Simulation summary

According to r2SCAN+rVV10, averaged at 300 K, elpasolite ScKCs2Cl6 has a mean hole mass of 3.00 mₑ.
At the HSE06 level, ZrCu2Li2S4 in C2/m shows a theoretical band gap of 1.0 eV.
At the r2SCAN, initial state alone level, Pb8TlCs6 in R-3 (element: Pb) shows a mean initial-state estimate of the Pb 4f7/2 binding energy of 136.70 eV and a range of the initial-state estimates of Pb 4f7/2 over the sites of 0.05 eV.
At the r²SCAN level, SnSrLiSi in Cmcm shows a formation energy of -0.5 eV per atom.
At the r2SCAN+rVV10 level, Be2B3P7O24 in P-4 (remark: without LO-TO splitting) shows a highest zone-center phonon of 1342 cm⁻¹.
At the r2SCAN+rVV10 level, KSn(OH)3 in R3 shows a volume of 17 Å³ per atom.
According to r²SCAN, Rh2Y in Fd-3m has a phonon-limited resistivity at 300 K of 25 μΩ cm.
According to r2SCAN+rVV10, InTl2Te2Se2 in P-4m2 has a volume of 31 Å³ per atom.